Simulation summary

compound & space group & system & method & remark & result \\
\hline
single interstitial Mo atom in a-W₅₀Si₂₀N₃₀ & - & relaxation started from the biggest holes in the network, averaged over sites & PBEsol on r²SCAN geometries & not checked against measurements; a learned potential made the glass; the glass settled further at some sites & insertion energy relative to bulk Mo 0.19 eV \\
single interstitial Ta atom in a-Ti₄₂C₁₇N₄₁ & - & relaxation started from the biggest holes in the network, averaged over sites & PBEsol on r²SCAN geometries & not checked against measurements; a learned potential made the glass & insertion energy relative to bulk Ta -0.83 eV \\
cubic nickel monoaluminide & Pm-3m & point defect Ge_{Al}, rich limits from the elemental reference phases or the onset of spontaneous vacancy formation, neglecting secondary compound phases & r2SCAN & not checked against measurements & heat of solution of bulk germanium at the Ni-rich limit -0.17 eV; heat of solution of bulk germanium at the Al-rich limit 0.88 eV \\
cubic ScAl & Pm-3m & Cl bound to the Sc vacancy, Cl coordinated by 1 Al and 4 Sc, one Al displaced from its own site onto the Sc sublattice, vacancy formation energy included, Cl referenced to Cl₂ gas and removed Sc to elemental Sc & RPBE on rescaled r²SCAN geometries & not checked against measurements & energy of solution ΔE_sol (ZPE not included) 1.24 eV; ZPE-corrected solution energy (ZPE from r2SCAN) 1.27 eV \\
NiSi & Pnma & interstitial N, most stable site, N next to 2 Si and 3 Ni, N taken from NH3 with release of H2 & PBEsol on rescaled r²SCAN geometries & not checked against measurements & energy of solution ΔE_sol (ZPE not included) 2.97 eV; ZPE-corrected solution energy (ZPE from r2SCAN) 2.58 eV \\
VN & P-6m2 & H trapped at a vacancy of N, H next to 6 V and 8 N, including the vacancy's formation, H taken from H2 gas, removed N referred to the pure element & PBEsol on rescaled r²SCAN geometries & not checked against measurements & energy of solution ΔE_sol (ZPE not included) 3.75 eV; ZPE-corrected solution energy (ZPE from r2SCAN) 3.79 eV \\
tetragonal dimolybdenum nitride & I4₁/amd & point defect Auᵢ & optB86b-vdW on r²SCAN geometries & not checked against measurements; the host's order may not be its lowest; the perfect host can distort, which makes this less sure; a lower, rearranged form of the interstitial may be missing & E_sol(Au) vs. bulk Au 5.47 eV \\
cubic rhodium aluminide & Pm-3m & F bound to the Al vacancy, 8 Rh and 6 Al around F, counting Al vacancy formation relative to pure Al, F supplied by HF with loss of H₂ & PBEsol on rescaled r²SCAN geometries & not checked against measurements & energy of solution ΔE_sol (ZPE not included) 4.26 eV; ZPE-corrected solution energy (ZPE from r2SCAN) 4.17 eV \\
single interstitial W atom in a-Ti₃₅Al₁₅N₅₀ & - & relaxation started from the biggest holes in the network, averaged over sites & r2SCAN & not checked against measurements; a learned potential made the glass & insertion energy relative to bulk W 1.97 eV \\
orthorhombic molybdenum mononitride & Pnma & point defect Ni_{N} & RPBE on r²SCAN geometries & not checked against measurements; the perfect host can distort, which makes this less sure & E_sol(Ni) vs. bulk Ni and N₂ 3.25 eV \\
additional Cu atom in BPSG containing three B and two P atoms for every 14 Si atoms & - & defect charge 0, energetically preferred site of each cell, arithmetic mean over cells & PBEsol on r²SCAN geometries & not checked against measurements; the glass is a bond-switching model & insertion energy relative to bulk Cu 2.97 eV; solution energy relative to a free copper atom -1.10 eV \\
tetragonal dititanium nitride & P4₂/mnm & point defect W_{Ti}, rich limits from the elemental reference phases or the onset of spontaneous vacancy formation, neglecting secondary compound phases & RPBE on r²SCAN geometries & not checked against measurements & heat of solution of bulk tungsten at the Ti-rich limit 1.47 eV; heat of solution of bulk tungsten at the N-rich limit -0.31 eV \\
cubic IrAl & Pm-3m & O bound to the Al vacancy, O coordinated by 4 Al and 1 Ir, one Ir displaced from its site onto the Al sublattice, vacancy formation energy included, O from H₂O with H₂ as by-product, removed Al referenced to elemental Al & PBEsol on rescaled r²SCAN geometries & not checked against measurements; the real crystal is probably full of vacancies, unlike this ideal one & energy of solution ΔE_sol (ZPE not included) 4.29 eV; ZPE-corrected solution energy (ZPE from r2SCAN) 4.06 eV \\
amorphous phase of SiO₂ & - & one Kr atom, lowest-energy interstitial site of one cell, centre 3.57 Å from the nearest pristine host atom, shortest contact with the host Kr···O 3.58 Å & r²SCAN+rVV10 & not checked against measurements; a learned potential made the glass & solution energy (relative to the free gas, negative if bound) -0.29 eV; change in zero-point energy on dissolution 0.00 eV \\
cubic tantalum(IV) carbide & Fm-3m & point defect Mn_{Ta} & RPBE on r²SCAN geometries & not checked against measurements & solution energy of Mn relative to bulk Mn and bulk Ta 2.13 eV \\
cubic ruthenium monoaluminide & Pm-3m & point defect Ti_{Ru}, rich limits from the elemental reference phases or the onset of spontaneous vacancy formation, neglecting secondary compound phases & PBEsol on r²SCAN geometries & not checked against measurements & heat of solution of bulk titanium at the Ru-rich limit 0.13 eV; heat of solution of bulk titanium at the Al-rich limit -1.12 eV \\
hydrogenated amorphous carbon (a-C:H) with 36% H (modelled as C96H54) & - & one Ar atom, at one cell's lowest site, centred 2.88 Å from the nearest atom of the undisturbed glass, closest contact Ar to H 2.89 Å & r²SCAN on r²SCAN+rVV10 geometries & not checked against measurements; the glass is a bond-switching model & solution energy (relative to the free gas, negative if bound) -0.09 eV \\
hydrogenated amorphous silicon carbon nitride (SiCN:H) with 39 at.% H (model composition Si₃₆N₂₂C₂₈H₅₄) & - & one H2 molecule, at the minimum-energy site of one simulation cell, centre 2.59 Å from the closest atom of the guest-free glass, closest contact H···H = 2.61 Å & PBE0-D3(BJ) on r²SCAN+rVV10 geometries & not checked against measurements; the glass is a bond-switching model & solution energy (relative to the free gas, negative if bound) -0.16 eV \\
single interstitial Ag atom in a-Ta₄N₅ & - & relaxation started from the biggest holes in the network, averaged over sites & PBEsol on r²SCAN geometries & not checked against measurements; a learned potential made the glass; the glass settled further at some sites & insertion energy relative to bulk Ag 1.03 eV \\
additional Al atom in phosphosilicate glass (PSG) containing one P atom for every eight Si atoms & - & defect charge 0, energetically preferred site of each cell, arithmetic mean over cells & r2SCAN & not checked against measurements; the glass is a bond-switching model; charge or spin leaves the guest in some cells & insertion energy relative to bulk Al -1.54 eV; solution energy relative to a free aluminum atom -5.13 eV \\
tetragonal moly disilicide & I4/mmm & point defect Ta_{Si} & RPBE on r²SCAN geometries & not checked against measurements; may not be converged with the cell's size & solution energy of Ta relative to bulk Ta and bulk Si 2.24 eV \\
cubic scandium trialuminide & Pm-3m & point defect Ti_{Sc} & RPBE on r²SCAN geometries & not checked against measurements & solution energy of Ti relative to bulk Ti and bulk Sc 0.33 eV \\
Mo_i in a-SiN:H ([H] = 20 at.%) & - & defect charge 0, energetically preferred site of each cell, arithmetic mean over cells & DD-PBE0 on r²SCAN geometries & not checked against measurements; the glass is a bond-switching model; the glass settled further in some cells; this method may prefer other sites & solution energy relative to a free molybdenum atom -2.27 eV \\
single interstitial Li atom in a-Nb₂O₅ & - & net charge +1, Fermi energy at midgap, cell average over ground-state sites & DD-PBE0 on r²SCAN geometries & not checked against measurements; a learned potential made the glass & solution energy relative to a free lithium atom -5.33 eV \\